Sr₅Ge₂ (C2/c, monoclinic) / r2SCAN meta-GGA / electron count per formula unit in the interstitial region 0.77
Sc₁₂ZnAl₃ (P4/mmm, tetragonal) / r2SCAN meta-GGA / electron count per formula unit in the interstitial region 1.71
Ba₂Mg₆Sn₃ (P6̄2m, hexagonal) / r2SCAN meta-GGA / electron count per formula unit in the interstitial region 1.17
Ba6MgZn2 (Immm) / r2SCAN meta-GGA / electron count per formula unit in the interstitial region 0.39